Calculated properties

monoclinic HfO2 (space group P2_1/c, #14), C substitutional on O, O site surrounded by 3 Hf atoms averaging 2.08 Å away, m_tot(q = +1) = 1 μB, m_tot(q = 0) = 0 μB, q = 0 not in its ground-state configuration / HSE06 (remark: it has rearranged away from the named sites; one charge is never the lowest (negative U); such energies were too low in their lab check) / photon energy of vertical emission on electron capture at charge +1, if radiative: 0.95 eV / E_opt (vertical), electron photoionization to the conduction band from charge 0: 3.78 eV